First-principles data

Compound & Space group & Theory & Volume [Å³/atom] \\
\hline
KNiHf2F11 & C2/m, no. 12 & PBE+U & 15 \\
CaTi2GeO6 & Fm-3m, no. 225 & DFT (PBEsol) & 11 \\